Calculated properties

Crystal; Symmetry; Method; Remark; Mixing energy relative to Zr2CoPd3Ge3 and Zr2CoNi3Ge3 in the Amm2 structure [meV/atom]
Zr2CoNiPd2Ge3; Amm2; DFT-r2SCAN; doubtful: the cell and its end members may not have kept one structure; 12.87